Simulation summary

Within HSE06 hybrid DFT, Cs3Ag2I (#123) is found to have a computed smallest valence-to-conduction band gap at the same k-point of 1.301 eV.
ordered Cs1.5Rb0.5S (#115) was studied in PBEsol+D3(BJ), where its computed smallest valence-to-conduction band gap at the same k-point equals 2.115 eV.
Within r2SCAN+D3(BJ)-ATM, K2YO6Br (#225) is found to have a cell volume per atom of 12.9 Å³ per atom.
BaCaSnF8 (Cm) was studied in r2SCAN meta-GGA, where its mean separation ⟨d⟩ between calcium and its 8 closest neighbors equals 2.430 Å and its mean separation ⟨d⟩ between barium and its 8 closest neighbors equals 2.650 Å.